yttrium telluride YTe₂ (space group P4/nmm)
functional: r2SCAN+rVV10
shear modulus: 28 GPa
Young's modulus: 73 GPa

zirconium tantalum nitride ZrTaN₃ (space group R3̄), wavelength: 355, thickness: 2000, diameter: 80, bias: 5, gap: HSE06, bands: semilocal, electron mobility: 31.5, hole mobility: 14.5
functional: a device simulation on DFT inputs
remark: with an input set by hand
mobility of electrons in the photodiode: 31.5 cm²/(V s)
mobility of holes in the photodiode: 14.5 cm²/(V s)